Simulation summary

crystal	symmetry	method	remark	alloy formation enthalpy from the Pm parent compounds Zn$_{6}$S$_{2}$Se$_{3}$Te and Mg$_{6}$S$_{2}$Se$_{3}$Te [meV/atom]
MgS$_{2}$Se$_{3}$TeZn$_{5}$	Pm, monoclinic	LDA	doubtful: it includes the strain energy of another functional's geometry	20.43